Computed values

When GeSi3C (space group Cm) (+3% biaxial strain in the (001) plane, other dimensions held) is calculated with GGA-PBEsol, the near-Fermi-level density of states (DOS, window half-width ≈ 0.2 eV) is 0.045 states/eV per atom and the average of the two in-plane principal stresses (tension taken as positive) is 7.271 GPa. When L12 GaNi3 is calculated with r²SCAN, the near-Fermi-level density of states (DOS, window half-width ≈ 0.2 eV) is 0.571 states/eV per atom, the mean Fermi velocity ⟨vF⟩ is 3.079 10⁵ m/s, the spin polarization near the Fermi level is -61.44 % and the maximum site-projected spin moment is 0.382 Bohr magnetons. When the Ta-Mo-Co compound TaMoCo6 (space group P4/mmm) (at 7.5 GPa) is calculated with GGA-PBE, the near-Fermi-level density of states (DOS, window half-width ≈ 0.2 eV) is 0.909 states/eV per atom. When SrRu2TiO6 (strontium ruthenium titanium oxide) (space group P4/mmm) is calculated with LAK, the near-Fermi-level density of states (DOS, window half-width ≈ 0.2 eV) is 0.548 states/eV per atom, the spin polarization near the Fermi level is -44.65 % and the maximum site-projected spin moment is 1.065 Bohr magnetons. We ran PBE+D3 on C3GeSi3Sn (space group P3m1) and found that its near-Fermi-level density of states (DOS, window half-width ≈ 0.2 eV) is 0.145 states/eV per atom. When TaCrN2 (tantalum chromium nitride) (space group Imm2) is calculated with vdW-DF-cx, the near-Fermi-level density of states (DOS, window half-width ≈ 0.2 eV) is 0.559 states/eV per atom and the mean Fermi velocity ⟨vF⟩ is 2.700 10⁵ m/s. We ran MS2 on C2CdGeRe6 (space group P4/mmm) and found that its near-Fermi-level density of states (DOS, window half-width ≈ 0.2 eV) is 0.906 states/eV per atom. When NaCl-type AsIn (under biaxial strain of +1.6% in the (111) plane, other dimensions fixed) is calculated with LDA, the near-Fermi-level density of states (DOS, window half-width ≈ 0.2 eV) is 0.558 states/eV per atom, the mean Fermi velocity ⟨vF⟩ is 8.697 10⁵ m/s, the energy difference ΔE with respect to the unstrained lattice is 5.952 meV per atom and the average of the two in-plane principal stresses (tension taken as positive) is 2.548 GPa. We ran revTPSS on C3GeSi4 (space group P-43m) (remark: doubtful) and found that its near-Fermi-level density of states (DOS, window half-width ≈ 0.2 eV) is 0.124 states/eV per atom. We ran r²SCAN on Sr2FeTaO6 (strontium iron tantalum oxide) (space group P4/mmm) ([100] axis strained by +1.6%, remaining dimensions unchanged) and found that its near-Fermi-level density of states (DOS, window half-width ≈ 0.2 eV) is 0.137 states/eV per atom, its spin polarization near the Fermi level is -67.16 %, its maximum site-projected spin moment is 4.015 Bohr magnetons, its energy difference ΔE with respect to the unstrained lattice is 3.289 meV per atom and its uniaxial stress σ (positive in tension) is 5.354 GPa. When WMoN2 (tungsten molybdenum nitride) (space group Imm2) (uniaxial [010] strain of -1%) is calculated with GGA-PBEsol, the near-Fermi-level density of states (DOS, window half-width ≈ 0.2 eV) is 0.406 states/eV per atom, the energy difference ΔE with respect to the unstrained lattice is 2.196 meV per atom and the uniaxial stress σ (positive in tension) is -7.142 GPa. When AsIn2Li4Sb (space group P4/mmm) is calculated with GGA-PBE (remark: doubtful), the near-Fermi-level density of states (DOS, window half-width ≈ 0.2 eV) is 0.244 states/eV per atom. When Pt (space group Fm-3m) (+1.6% biaxial strain in the (001) plane) is calculated with GGA-PBEsol, the near-Fermi-level density of states (DOS, window half-width ≈ 0.2 eV) is 1.794 states/eV per atom, the mean Fermi velocity ⟨vF⟩ is 4.247 10⁵ m/s, the energy difference ΔE with respect to the unstrained lattice is 5.432 meV per atom and the average of the two in-plane principal stresses (tension taken as positive) is 3.485 GPa. We ran WC on the Pt-Co-Ni-Al compound Pt2CoNi2Al5 (space group C2/m) and found that its near-Fermi-level density of states (DOS, window half-width ≈ 0.2 eV) is 0.420 states/eV per atom. When a 2D sheet of NbMoSe4 (niobium molybdenum selenide) (both in-plane lattice constants changed by -0.8%) is calculated with GGA-PBE, the near-Fermi-level density of states (DOS, window half-width ≈ 0.2 eV) is 0.682 states/eV per atom, the energy difference ΔE with respect to the unstrained lattice is 1.794 meV per atom and the average in-plane stress (tensile positive) is -0.906 N/m. When fcc Ga is calculated with GGA-PBEsol, the near-Fermi-level density of states (DOS, window half-width ≈ 0.2 eV) is 0.421 states/eV per atom. We ran SCAN on antiperovskite AlCSc3 (space group Pm-3m) (remark: doubtful) and found that its near-Fermi-level density of states (DOS, window half-width ≈ 0.2 eV) is 0.132 states/eV per atom. We ran GGA-PBEsol on RuCoPtSi6 (space group Imm2) (-0.75% biaxial strain in the (100) plane) and found that its near-Fermi-level density of states (DOS, window half-width ≈ 0.2 eV) is 0.219 states/eV per atom, its energy difference ΔE with respect to the unstrained lattice is 1.444 meV per atom and its average of the two in-plane principal stresses (tension taken as positive) is -2.121 GPa. We ran PBE+SOC on SnTaGe2 (tin tantalum germanide) (space group P3m1) and found that its near-Fermi-level density of states (DOS, window half-width ≈ 0.2 eV) is 0.637 states/eV per atom and its mean Fermi velocity ⟨vF⟩ is 3.063 10⁵ m/s. When hexagonal B2Hf is calculated with GGA-PBE, the near-Fermi-level density of states (DOS, window half-width ≈ 0.2 eV) is 0.101 states/eV per atom, the direction-averaged Drude plasma frequency is 4.750 eV, the basal-plane Drude plasma energy ħω_p is 4.836 eV, the bare c-axis plasma frequency ωp,c is 4.575 eV, the directionally averaged resistivity–mean free path product is 21.51 10⁻¹⁶ Ω m² and the in-plane ρλ product is 20.80 10⁻¹⁶ Ω m². When ScN (space group Fm-3m) (on the lattice of TiN) is calculated with WC, the near-Fermi-level density of states (DOS, window half-width ≈ 0.2 eV) is 0.046 states/eV per atom. When Ti3VC2N2 (space group R3m) (-3% biaxial strain in the (0001) plane) is calculated with GGA-PBE, the near-Fermi-level density of states (DOS, window half-width ≈ 0.2 eV) is 0.391 states/eV per atom. When MgAg4Sn (space group F-43m) is calculated with r²SCAN (remark: doubtful), the near-Fermi-level density of states (DOS, window half-width ≈ 0.2 eV) is 0.159 states/eV per atom. We ran WC on the Ir-Rh-Ni-Al compound IrRhNiAl3 (space group P3m1) and found that its near-Fermi-level density of states (DOS, window half-width ≈ 0.2 eV) is 0.527 states/eV per atom. We ran r²SCAN+rVV10 on the Ti-Ni compound TiNi5 (space group F-43m) (fixed ZrNi5 cell) and found that its near-Fermi-level density of states (DOS, window half-width ≈ 0.2 eV) is 1.056 states/eV per atom. When the Co-Pt-Cu compound CoPtCu6 (space group P-6m2) is calculated with LDA, the near-Fermi-level density of states (DOS, window half-width ≈ 0.2 eV) is 0.840 states/eV per atom, the spin polarization near the Fermi level is -63.66 % and the maximum site-projected spin moment is 1.447 Bohr magnetons. When Co6GeSiTa (space group P-6) is calculated with GGA-PBEsol, the near-Fermi-level density of states (DOS, window half-width ≈ 0.2 eV) is 1.087 states/eV per atom and the maximum site-projected spin moment is 0.719 Bohr magnetons. We ran GGA-PBEsol on the Ta-Nb compound Ta5Nb (space group P2/m) ((001) biaxial strain, ε = +0.5%) and found that its near-Fermi-level density of states (DOS, window half-width ≈ 0.2 eV) is 1.316 states/eV per atom, its energy difference ΔE with respect to the unstrained lattice is 0.790 meV per atom and its average of the two in-plane principal stresses (tension taken as positive) is 1.382 GPa. We ran LDA on MgSc7 (space group P-6m2) (+2.4% biaxial strain in the (0001) plane) and found that its near-Fermi-level density of states (DOS, window half-width ≈ 0.2 eV) is 1.892 states/eV per atom, its energy difference ΔE with respect to the unstrained lattice is 9.286 meV per atom and its average of the two in-plane principal stresses (tension taken as positive) is 2.812 GPa. We ran GGA-PBE on TiCoSi (space group P-62m) and found that its near-Fermi-level density of states (DOS, window half-width ≈ 0.2 eV) is 0.750 states/eV per atom. When β-MnO2 is calculated with optB86b-vdW (remark: not the ground state; doubtful), the near-Fermi-level density of states (DOS, window half-width ≈ 0.2 eV) is 0.184 states/eV per atom and the spin polarization near the Fermi level is 30.55 %. When RuSi2 (ruthenium silicide) (space group Fm-3m) is calculated with r²SCAN, the near-Fermi-level density of states (DOS, window half-width ≈ 0.2 eV) is 0.712 states/eV per atom and the mean Fermi velocity ⟨vF⟩ is 5.982 10⁵ m/s.